First-principles data

bare Ru(0001), surface Ru atom (bonded to 9 Ru, and to Pt of the adsorbate; level with the adsorbate-free surface's top heavy atom; one of 3 alike) beside intact adsorbed Pt(MeCp)Me3, coverage 0.99 per nm² | RPBE ΔSCF on r2SCAN+rVV10 geometries (remark: its lab check passed, but had no case like this; partly dissociated, with a bond stretched by over 18%; at best metastable, as a reacted form is lower) | Ru 3d5/2 BE (vs. EF, one-point calibration to experiment): 279.72 eV | Ru 3d5/2 relative binding energy (substrate line set to zero): -0.28 eV
bare, unpassivated (110) RuAl, surface Ru atom (bonded to 6 Al and 4 Ru, and to 2 C of the adsorbate; 0.2 Å above the adsorbate-free surface's top heavy atom; one of 2 alike) beside intact adsorbed RuCp2, coverage 1.00 per nm² | PBEsol ΔSCF on r2SCAN+rVV10 geometries (remark: its lab check passed, but had no case like this; partly dissociated, with a bond stretched by over 18%; its calibration, in a metal, may not carry over; at best metastable, as a reacted form is lower) | Ru 3d5/2 BE (vs. EF, one-point calibration to experiment): 278.96 eV